## MgTi$_4$SnC$_2$ (P$\bar{6}$m2), tin-site antimony, 1 of 4 replaced
LAK results
density of electronic states g(E) within roughly 0.4 eV on either side of the Fermi level: 0.491 states/eV per atom

## MnFe$_5$CoNi$_5$ (P4mm)
r²SCAN results
remark: doubtful: it relaxed to a cell whose proportions differ from the given one's by over 8%
density of electronic states g(E) within roughly 0.4 eV on either side of the Fermi level: 0.677 states/eV per atom
electron spin polarization in an energy window around E$_F$: -55.72 %
largest local spin magnetic moment μ$_{spin}$: 3.523 μ_B

## ScZn$_2$Ga (P4/mmm), gallium-site germanium, Ge doping level: 25%
r²SCAN results
density of electronic states g(E) within roughly 0.4 eV on either side of the Fermi level: 0.424 states/eV per atom

## B2 PdIn, palladium-site chromium, 1 of 16 replaced
r²SCAN results
density of electronic states g(E) within roughly 0.4 eV on either side of the Fermi level: 0.342 states/eV per atom
electron spin polarization in an energy window around E$_F$: -2.31 %
largest local spin magnetic moment μ$_{spin}$: 3.935 μ_B